Simulation summary

When a rutile cell of 16 TiO2 formula units in which 2 Ga and 1 W occupy Ti sites (most stable configuration found, relaxed to zero stress, Fmm2, undistorted rutile axes a ≤ b, single-domain at 0 K, fixed strain) is calculated with GGA-PBEsol (remark: the same calculation in r2SCAN+rVV10 missed its lab check; the cell is polar, so this may be a frozen ferroelectric's response; undoped rutile TiO2 comes out much too soft), the dielectric constant along b between fields of ±1 MV/cm is 201, the P_ind along b at 1 MV/cm is 17.70 μC cm⁻² and the stored energy density U under an electric field of 1 MV/cm along b is 6.29 J/cm³. When B1 MgO in which 1 Mg atoms are replaced by Ti and 2 more by Li, in 16 formula units (lowest-energy arrangement among those sampled, no residual stress, space group I4/mmm, pseudocubic axes a ≤ b ≤ c, single domain, 0 K, constant-strain conditions) is calculated with r2SCAN+rVV10 with PBEsol's Born charges and ε∞ (remark: not checked against measurements; r2SCAN+rVV10 misses the rise in permittivity seen in real (Be,Mg)O films), the ε_r along c between E = −1 and +1 MV/cm is 12.7, the polarization change ΔP along c under an applied field of 1 MV/cm is 1.03 μC cm⁻² and the energy storage density at 1 MV/cm along c is 0.52 J/cm³. We ran LDA on a rutile-based superlattice of TiO2 and ZrO2 layered parallel to the (101) plane (2/2 periodicity in cation planes, lattice fixed at its zero-stress parameters, space group P21/c, directions as in ideal rutile, single domain at T = 0 K) (remark: the same calculation in r2SCAN+rVV10 missed its lab check; undoped rutile TiO2 comes out much too soft) and found that its mean out-of-plane relative permittivity over a field sweep of ±1 MV cm⁻¹ is 58.2, its induced polarization perpendicular to the layers at E = 1 MV/cm is 5.06 μC cm⁻² and its out-of-plane ESD at 1 MV/cm is 2.53 J/cm³.